Calculated properties

According to PBEsol+U, KVF2Cl2 in P4/mmm has a theoretical electronic band gap of 1.02 eV.
According to HSE06+D3(BJ), BiN2F5 in Immm (+2.4% shear strain between [010] and [100]) has a theoretical electronic band gap of 4.67 eV.